Simulation summary

alpha-quartz SiO₂(0001) bearing 9.7 geminal silanol groups per square nanometer, B atom (bonded to 3 F, and to O of the surface) of intact adsorbed BF3, coverage 0.70 per nm²
functional: HSE06 ΔSCF on r²SCAN+rVV10 geometries
remark: not checked against measurements
core-level B 1s binding-energy shift (relative to B bonded to 3 F in gaseous BF3): -2.65 eV